formula & symmetry & case & theory & result \\
\hline
lithium cadmium borate & P-6, No. 174 & electron transport & r2SCAN + SOC & thermopower S with 1e+18 carriers/cm³ at 300 K -402 μV/K; thermopower S with 1e+19 carriers/cm³ at 300 K -212 μV/K; thermopower S with 1e+20 carriers/cm³ at 300 K -68 μV/K \\
MgCdTeSe & R3m, No. 160 & at 300 K & r2SCAN+rVV10 & frequency below which phonons contribute 50% of κ_L 33 cm⁻¹; frequency below which phonons contribute 90% of κ_L 86 cm⁻¹ \\
Cs2SnAs2O6 & P-3m1, No. 164 & at 600 K & DFT (r2SCAN) & median free path of the heat carriers 3.5 nm; median group speed of heat-conducting phonon modes 2.2 km/s; median lifetime of the phonons responsible for heat conduction 1.3 ps \\
CaAu2SnS4 & I222, No. 23 & electron transport & r2SCAN + SOC & thermopower S with 1e+18 carriers/cm³ at 300 K -409 μV/K; thermopower S with 1e+19 carriers/cm³ at 300 K -216 μV/K; thermopower S with 1e+20 carriers/cm³ at 300 K -69 μV/K; thermopower S with 1e+21 carriers/cm³ at 300 K -17 μV/K \\